Within DFT (r2SCAN), In2La5Pd (Pbam) (remark: metallic, and in good metals electrons carry most of the heat) is found to have a B/G of 2.78, a longitudinal sound velocity of 2.79 km/s, a shear sound velocity of 1.38 km/s, a mean acoustic wave velocity of 1.55 km/s, a Debye temp. of 145 K and a minimum phonon thermal conductivity of 0.31 W/m-K.

La2O5Se2Zr2 (I4/mmm) was studied in DFT (r2SCAN), where its B/G equals 2.21, its longitudinal sound velocity equals 5.65 km/s, its shear sound velocity equals 3.00 km/s, its mean acoustic wave velocity equals 3.36 km/s, its Debye temp. equals 376 K and its minimum phonon thermal conductivity equals 0.92 W/m-K.

Within r2SCAN+rVV10, AgC4N3 (Ima2) is found to have a B/G of 6.91, a longitudinal sound velocity of 3.55 km/s, a shear sound velocity of 1.24 km/s, a mean acoustic wave velocity of 1.41 km/s, a Debye temp. of 170 K and a minimum phonon thermal conductivity of 0.56 W/m-K.

HfMg2Zn9 (R-3m) was studied in DFT (r2SCAN) (remark: metallic, and in good metals electrons carry most of the heat), where its B/G equals 2.13, its longitudinal sound velocity equals 4.58 km/s, its shear sound velocity equals 2.46 km/s, its mean acoustic wave velocity equals 2.75 km/s, its Debye temp. equals 328 K and its minimum phonon thermal conductivity equals 0.85 W/m-K.

Within DFT (r2SCAN), InMg3Sr4 (P4/mmm) (remark: metallic, and in good metals electrons carry most of the heat) is found to have a B/G of 1.59, a longitudinal sound velocity of 3.68 km/s, a shear sound velocity of 2.15 km/s, a mean acoustic wave velocity of 2.39 km/s, a Debye temp. of 215 K and a minimum phonon thermal conductivity of 0.41 W/m-K.

BaF6Mn (R-3m) was studied in r2SCAN+U, where its B/G equals 2.20, its longitudinal sound velocity equals 4.55 km/s, its shear sound velocity equals 2.42 km/s, its mean acoustic wave velocity equals 2.71 km/s, its Debye temp. equals 336 K and its minimum phonon thermal conductivity equals 0.91 W/m-K.

Within r2SCAN+U, O6Sc2TiV (R3) is found to have a B/G of 2.17, a longitudinal sound velocity of 8.42 km/s, a shear sound velocity of 4.50 km/s, a mean acoustic wave velocity of 5.02 km/s, a Debye temp. of 671 K and a minimum phonon thermal conductivity of 2.0 W/m-K.

Within DFT (r2SCAN), V4SnC2P (P-6m2) (remark: metallic, and in good metals electrons carry most of the heat) is found to have a B/G of 1.71, a longitudinal sound velocity of 7.11 km/s, a shear sound velocity of 4.07 km/s, a mean acoustic wave velocity of 4.53 km/s, a Debye temp. of 585 K and a minimum phonon thermal conductivity of 1.6 W/m-K.

Within DFT (r2SCAN), ErMo6S8 (R-3) (remark: metallic, and in good metals electrons carry most of the heat) is found to have a B/G of 2.08, a longitudinal sound velocity of 5.11 km/s, a shear sound velocity of 2.77 km/s, a mean acoustic wave velocity of 3.09 km/s, a Debye temp. of 350 K and a minimum phonon thermal conductivity of 0.86 W/m-K.

Within r2SCAN+rVV10, hexagonal Br3La (P6_3/m) is found to have a B/G of 2.00, a longitudinal sound velocity of 3.31 km/s, a shear sound velocity of 1.81 km/s, a mean acoustic wave velocity of 2.02 km/s, a Debye temp. of 192 K and a minimum phonon thermal conductivity of 0.39 W/m-K.

Within r2SCAN+rVV10, Ba5Bi3 (P6_3/mcm) is found to have a B/G of 1.66, a longitudinal sound velocity of 2.79 km/s, a shear sound velocity of 1.61 km/s, a mean acoustic wave velocity of 1.79 km/s, a Debye temp. of 151 K and a minimum phonon thermal conductivity of 0.27 W/m-K.

Within DFT (r2SCAN), rhombohedral Al8Mn5 (remark: metallic, and in good metals electrons carry most of the heat) is found to have a B/G of 1.40, a longitudinal sound velocity of 6.26 km/s, a shear sound velocity of 3.79 km/s, a mean acoustic wave velocity of 4.19 km/s, a Debye temp. of 512 K and a minimum phonon thermal conductivity of 1.3 W/m-K.